Formula  Symmetry  System  Method  Remark  N(E) within ~0.2 eV of E_F [states/eV per atom]
(10-11)-oriented Ag2Cu3 surface  R-3m  thickness t = 7.0 Å  r2SCAN+D4  doubtful  0.292
(100)-oriented LaPtPdGa2 surface  P4/nmm  thickness t = 4.3 Å  r2SCAN+SOC  doubtful  0.520
Ca3CuIn3Si2  P-62m  -  HSE06  -  0.198
(100)-oriented Pd5Au surface  C2/m  thickness t = 6.8 Å  AM05  -  2.210
LaYInGa  -  (110) slab, thickness t ≈ 8 Å  HISS+SOC  -  0.823
(101)-oriented Ca4SnP surface  P4/mmm  thickness t = 12.3 Å  PBEsol  -  0.532
(001)-oriented HfFeGe surface  P4/nmm  thickness t = 18.7 Å  N12  -  0.456
(010)-oriented TiMo2NbC4 surface  C2/m  thickness t = 6.1 Å  PBEsol  -  0.628